Calculated properties

Sc8AsPS4 (Amm2); DFT (PBEsol) (remark: doubtful: the cell and its end members may not have kept one structure); formation energy referenced to the Cmcm phases of Sc4AsS2 and Sc4PS2: 0.203 meV atom⁻¹